Ba2BrF2I [P4mm, no. 99], 1/1 superlattice by PBEsol -> effective mass of electrons 0.48 m₀
zinc cadmium oxide (ZnCdO2) [P-4m2, no. 115] by WC (remark: doubtful: so small a gap may close between the k-points) -> theoretical bandgap energy 0.02 eV
tin zinc telluride (SnZnTe2), free-standing 2D crystal by HSEsol (remark: doubtful) -> electron affinity (EA) 4.61 eV
iron nickel boride (FeNiB2) [P2_1/c, no. 14], 2/2 superlattice by PBEsol -> mean nearest-neighbour (NN) distance of iron for a coordination number of 7 2.098 Å, mean nearest-neighbour (NN) distance of nickel for a coordination number of 7 2.123 Å
strontium europium silicide (SrEuSi4) [I-4m2, no. 119] by PBEsol -> atomic volume 20.9 A^3/atom
GeS3SiTe [P1, no. 1], 1/1 superlattice by optB88-vdW (remark: doubtful) -> harmonic average of the effective mass of holes over crystal directions 1.547 m₀
PtPdGe2 [Pmc21] by PBEsol -> average DOS within approximately ±0.4 eV of the Fermi level 0.290 states/eV per atom
Ti2TaVMo2 intermetallic [Imm2, no. 44], 1/1 superlattice by r2SCAN -> average DOS within approximately ±0.4 eV of the Fermi level 0.795 states/eV per atom
C, free-standing 2D crystal by LDA (remark: doubtful) -> workfunction 4.49 eV
W6ReMo [P2/m], 1 + 1 superlattice by PW91 -> atomic volume 16.0 A^3/atom
tantalum niobium molybdenum sulfide (TaNbMo2S8) [Pm, no. 6], 1/1 superlattice by r2SCAN+D3(BJ) -> atomic volume 18.5 A^3/atom
AlCTi2 MAX phase by PBEsol -> atomic volume 13.6 A^3/atom
WSTe, sheet, two layers, turned 180°, S over a hollow by HSE06@PBE -> theoretical bandgap energy 0.67 eV
zirconium sulfide (ZrS2), free-standing 2D crystal, double layer, interlayer rotation 180°, S over a subsurface S site by HSEsol -> theoretical bandgap energy 1.77 eV
molybdenum telluride (MoTe2), free-standing 2D crystal, parallel bilayer, Te-on-Te stacking by LDA -> interlayer binding energy of the bilayer 0.081 J/m2
PrSbTe [P4/nmm, no. 129] by PBE -> theoretical bandgap energy 0.00 eV